{"compound": "Nb2NiAs", "space_group": "P21/m", "method": "SevenNet-0 (machine-learned potential)", "remark": "without LO-TO splitting", "top optical phonon [cm-1]": 213}
{"compound": "AuV8", "space_group": "I4/mmm, tetragonal", "system": "(110)-oriented surface, 18.8 Å thick", "method": "r²SCAN", "density of states within about 0.2 eV of the Fermi level [states/eV per atom]": 1.150}
{"compound": "AlZn2Ba", "space_group": "R3m, rhombohedral", "method": "HSE", "calculated band gap [eV]": 0.00}
{"compound": "AcCsTe2", "space_group": "R-3m, rhombohedral", "system": "(11-20)-oriented surface, 7.2 Å thick", "method": "GGA-PBEsol", "ionization energy [eV]": 3.90}
{"compound": "Hf3S3Se2Te", "system": "nanosheet", "method": "HSE", "electron affinity [eV]": 4.74}
{"compound": "IrBaAs2", "space_group": "Cmcm, orthorhombic", "system": "(001)-oriented surface, 11.3 Å thick", "method": "HSE", "remark": "doubtful: it includes the strain energy of another functional's geometry", "surface energy [J/m2]": 0.70}
{"compound": "GaAgCa2N", "space_group": "P21/m, monoclinic", "method": "N12", "remark": "doubtful: it includes the strain energy of another functional's geometry", "energy of formation [eV/atom]": -0.44}
{"compound": "Cu6Ag", "space_group": "R-3, rhombohedral", "system": "zinc-on-silver substitution (ZnAg), 1-in-4 replacement", "method": "PET-OMat-S (machine-learned potential)", "substitution energy [eV]": -0.61}
{"compound": "ZnCaGe", "space_group": "P63/mmc, hexagonal", "system": "(11-20)-oriented surface, 8.5 Å thick", "method": "BEEF-vdW", "ionization energy [eV]": 3.78}
{"compound": "CuNiSr2As2", "space_group": "P-6m2, hexagonal", "method": "PBEsol+DMFT", "largest lasting moment of a d shell in the paramagnet [μB]": 0.227, "largest instantaneous moment of a d shell [μB]": 0.951}
{"compound": "Ba3SeO6", "space_group": "R-3, rhombohedral", "system": "cesium-on-barium substitution (CsBa) (6-fold site), 1-in-9 replacement", "method": "r²SCAN", "remark": "doubtful", "substitution energy [eV]": 5.14}
{"compound": "ordered Sr0.5Ca1.5Si0.25Ge0.75", "space_group": "Pm, monoclinic", "method": "HSE", "calculated band gap [eV]": 0.83}
{"compound": "PtRh", "space_group": "I41/amd, tetragonal", "system": "(110)-oriented surface, 6.8 Å thick", "method": "HSE", "calculated band gap [eV]": 0.00}
{"compound": "Al2IrHf", "space_group": "Cmcm, orthorhombic", "system": "nickel-on-iridium substitution (NiIr), 1-in-8 replacement", "method": "r2SCAN+rVV10", "density of states within about 0.4 eV of the Fermi level [states/eV per atom]": 0.389}
{"compound": "Ca3SiO", "space_group": "Imma", "system": "Br substituting for Si, 1 in 6", "method": "PET-OMat-S (machine-learned potential)", "substitution energy [eV]": 0.65}
{"compound": "V4NbB6", "space_group": "Cmmm, orthorhombic", "system": "iron-on-vanadium substitution (Fe(V)) (site 2 of 2), 1-in-16 replacement", "method": "MS-PBEl", "density of states within about 0.4 eV of the Fermi level [states/eV per atom]": 0.352, "spin polarisation near the Fermi level [%]": 0.15, "net spin moment of the cell [μB]": 2.291, "largest spin moment on one atom [μB]": 1.892}
{"compound": "GaK", "space_group": "Pnma, orthorhombic", "system": "(010)-oriented surface, 8.9 Å thick", "method": "GGA-PBEsol", "work function [eV]": 2.02}
{"compound": "NiCoFe2", "space_group": "R3m, rhombohedral", "system": "(11-20)-oriented surface, 6.2 Å thick", "method": "r²SCAN", "remark": "doubtful: the cells may differ in a second way, such as a distortion that only some of them made, so their differences needn't come from the stated change", "work function [eV]": 4.00}
{"compound": "TaNbMoMn", "space_group": "P4mm", "system": "(110) surface, 6.6 Å film", "method": "r²SCAN", "remark": "doubtful", "spin polarisation near the Fermi level [%]": -27.66}
{"compound": "CaHSBr", "space_group": "P63mc, hexagonal", "method": "r²SCAN", "calculated widest gap near the Fermi level [eV]": 4.652, "calculated gap between filled and empty levels [eV]": 4.652}
{"compound": "InGaP2", "space_group": "P3m1", "system": "(11-20) surface, 8.0 Å film", "method": "r²SCAN", "ionization energy [eV]": 5.65}
{"compound": "KAlSe2", "space_group": "C2/c", "method": "GGA-PBEsol", "onset of strong absorption (10 per μm) [eV]": 3.699, "reflectance at 589 nm [%]": 16.58, "refractive index at 589 nm": 2.373, "extinction coefficient at 589 nm": 0.000, "refractive index at 193 nm": 2.179, "extinction coefficient at 193 nm": 1.928}
{"compound": "TiCuAl5", "space_group": "R3m", "system": "neutral Cu-on-Al antisite (site 1 of 5), 28-atom cell, from the pure elements", "method": "HSE", "remark": "doubtful: it includes the strain energy of another functional's geometry", "defect formation energy [eV]": -0.15}
{"compound": "Cs3SO4F", "space_group": "P-43m", "system": "neutral H interstitial, 36-atom cell", "method": "HSE", "remark": "doubtful: differences from other cells or methods may come from unequal k-meshes, smearings or other settings", "largest spin moment on one atom [μB]": 0.377}